compound, theory, remark, place-exchange energy with a surface atom [eV]
a single W adatom on Cu(110), r2SCAN+rVV10, "the adatom is metastable, as it's lower once it enters or rearranges the surface; functionals disagree on its spin", -0.861